Cu3K3P2 in R-3m by r²SCAN → G 14 GPa, elastic modulus 36 GPa